Simulation summary

## a-LaAlO3, reaction La-O + HCl → La-Cl + H-O of one molecule with one La-O bond, at one 2.6 Å bond picked for a low product, with the attacked La bonded to 7 O, and the leaving O to 4 La at angles of 97°, 113° and 126° to the bond, before the molecule comes
r2SCAN+rVV10 results
remark: a learned potential made the glass
q_Bader(attacked La): 2.19 e
net Bader charge on the departing O: -1.37 e